pristine monoclinic HfO<sub>2</sub>(-111), C atom (bonded to 3 H and Al, and to Hf of the surface) of intact adsorbed AlMe2Cl, adsorbate coverage of 0.76 per nm² by HSE06 ΔSCF on r²SCAN+rVV10 geometries (remark: not checked against measurements) → C 1s XPS chemical shift vs. gas-phase Al(CH3)2Cl (its C bonded to 3 H and Al) -1.10 eV